DFT results

Calculations on GaAl7Sb2As6 [Pmm2] with SevenNet-l3i5 (machine-learned potential) yield a formation energy of -0.4 eV per atom. With HISS, we obtain for B8 barium monoxide(10-10) surface (9.7 Å film) a calculated smallest direct gap of 2.171 eV. When bulk BaO (NaCl type, Fm-3m) is measured, the smallest direct gap is 3.98 eV (single crystal, 2 K, direct gap at X point). With r²SCAN+SOC, we obtain for Zr2Ti3Ir intermetallic [R-3m] a density of states within about 0.4 eV of the Fermi level of 1.086 states/eV per atom. Calculations on Mg substituting for Bi in Bi2Ge3O9 [P63/m] (1 in 4) with DFT (LDA) (remark: doubtful: the moment doesn't fit the electron count, so bands are partly filled on this k-mesh) yield a net spin moment of the cell of 0.652 μB and a largest spin moment on one atom of 0.109 μB.